Calculations on RuCl₂(CO)₃(ad) + Al(CH₃CH(CH₂)CH₃)2(ad) → RuCl(CO)₃(ad) + Al(CH₃CH(CH₂)CH₃)2Cl(ad) on RuAl(100) (Al-terminated) with optB88-vdW//rev-vdW-DF2 (remark: this method puts whole depositions too far uphill) yield a reaction energy for separately adsorbed reactants and products of -1.11 eV.

With rev-vdW-DF2//r2SCAN+rVV10, we obtain for the reaction HfI4 → HfI3* + I* at a full inhibitor layer of (dimethylamino)trimethylsilane (bound by SiMe3(NMe2) → SiC5H14N* + ½ H2; 2.0 per nm²) on bare tungsten(110) (1.48 nm² cell) (remark: not checked against measurements; the inhibitors move aside, over an unknown barrier) a reaction energy from the separated reactants to the adsorbed products of -1.56 eV.

With r2SCAN+rVV10//rev-vdW-DF2, we obtain for CH$_2$NH$_2$(ads) → CH$_2$(ads) + NH$_2$(ads) on C54-phase TiSi$_2$(111) with Si termination (remark: not checked against measurements) a reaction energy for separately adsorbed reactants and products of -0.63 eV.

With optB88-vdW//r2SCAN+rVV10, we obtain for the reaction Si-H* + Hf(MeCp)2Me(OMe) → Si-Hf(MeCp)2Me* + MeOH (Hf(MeCp)2Me(OMe) = methoxo(methyl)bis(methylcyclopentadienyl)hafnium) on Si(100)-(2×1):H with one H per dimer atom (1.18 nm² cell) (remark: not checked against measurements) a reaction energy from the separated reactants to the adsorbed products of 0.53 eV, a reaction energy including product desorption, relative to the separated reactants of 0.74 eV and a desorption energy E$_{des}$ of the gas-phase product of 0.21 eV.

With rev-vdW-DF2, we obtain for CH$_3$C(CH$_3$)NC(CH$_3$)NC(CH$_2$)CH$_2$* → CH$_3$C(CH$_2$)NC(CH$_3$)NC(CH$_2$)CH$_2$* + H* on Cu(111) (remark: not checked against measurements) a reaction energy for separately adsorbed reactants and products of 0.07 eV.

With RPBE//rev-vdW-DF2, we obtain for the reaction of adsorbed TiF₄ with adsorbed AlCl₃ to give adsorbed AlCl₃F and adsorbed TiF₃ on Al-terminated γ-TiAl(110) (remark: this method puts whole depositions too far uphill; may include the slab's own magnetism) a reaction energy for separately adsorbed reactants and products of 0.82 eV.

Calculations on the reaction Hf(NMe2)4 → Hf(NMe2)3* + NMe2* (Hf(NMe2)4 = tetrakis(dimethylamido)hafnium) at a full inhibitor layer of N,N-dimethylaniline (bound by PhNMe2 → C8H10N* + ½ H2; 1.9 per nm²) on bare ruthenium(0001) (1.57 nm² cell) with r2SCAN+rVV10 (remark: not checked against measurements; the inhibitors move aside, over an unknown barrier) yield a reaction energy from the separated reactants to the adsorbed products of 0.02 eV.

With r2SCAN on r2SCAN+rVV10 geometries, we obtain for the reaction Si-O + H2 → Si-H + H-O of one molecule with one Si-O bond in Si$_{30}$C$_{10}$O$_{55}$H$_{30}$ model of organosilicate glass (SiCOH) with a methyl-to-silicon ratio of 1:3 (at one 1.61 Å bond picked as typical, with the attacked Si bonded to 4 O, and the leaving O to 2 Si at an angle of 142° to the bond) (remark: the same calculation in r2SCAN+rVV10 missed its lab check on reaction energies; the glass is a bond-switching model) a product-state energy with the free molecule plus empty glass as the zero of energy (negative = more stable) of 1.44 eV.